First-principles data

formula & system & functional & remark & longest intra-adsorbate C-O bond length [Å] & Al–H bond length in the adsorbate [Å] \\
\hline
AlH2(acac) adsorbed on Al-terminated NiAl(100) & acac: acetylacetonate & rev-vdW-DF2 & a bond is so stretched that an adsorbate may be little more than its pieces & 1.49 & 1.59 \\